Computed values

Ba3CaRu4O12 [Amm2] | MS-PBEl (remark: doubtful: it includes the strain energy of another functional's geometry) | ΔE_f -1.70 eV atom⁻¹
PdGa4Al [I4/mcm] | r²SCAN | ΔE_f -0.26 eV atom⁻¹
Br2 C1 N2 Pb2 [C2/m, No. 12] | PET-OMAD-S (machine-learned potential) | ΔE_f -0.43 eV atom⁻¹
HfTiVSe6 [Cm] | r²SCAN (remark: doubtful: it includes the strain energy of another functional's geometry) | ΔE_f -1.19 eV atom⁻¹
Co1 Nb4 Ru5 [C2/m, No. 12] | HSE06 (remark: doubtful: it includes the strain energy of another functional's geometry) | ΔE_f -0.30 eV atom⁻¹
Li2TlCl3 [Immm] | r2SCAN+SOC | ΔE_f -1.73 eV atom⁻¹
Ge3Sn4Si [I-42m] | SevenNet-l3i5 (machine-learned potential) | ΔE_f 0.04 eV atom⁻¹
Co2 Sn4 Zn1 [R-3m, No. 166] | BLYP (remark: doubtful: it includes the strain energy of another functional's geometry) | ΔE_f 0.22 eV atom⁻¹